DFT results

crystal	space group	case	method	remark	result
In2O	-	sheet, two layers, turned 180°, In over In	HSE06	-	calculated band gap Eg 0.00 eV
A15 V3Au	Pm-3n	-	PBEsol	-	ΔEf -0.09 eV/atom
Ge2 O8 Sn1 Zr1	Cmmm	1/1 superlattice	rigid-ion Morse (force field)	-	V/N 10.9 Å3/atom
Zr3Cu2In	P4/mmm	-	r2SCAN	-	ΔEf -0.21 eV/atom
Ag2 Al2 La1	I4/mmm	-	LDA	doubtful: it includes the strain energy of another functional's geometry	ΔEf -0.37 eV/atom
Ba2ZnHgO4	P2/m	1 + 1 superlattice	SevenNet-l3i5 (machine-learned potential)	-	ΔEf -1.78 eV/atom
Ga1 Mg1 Pt1	P63/mmc	-	LDA	-	near-Fermi-level density of states (DOS, window half-width ≈ 0.4 eV) 0.307 states/eV per atom
Fe1 Nb2 Pt1 Ta2	Cmme	1/1 superlattice	PBEsol	-	ΔEf -0.29 eV/atom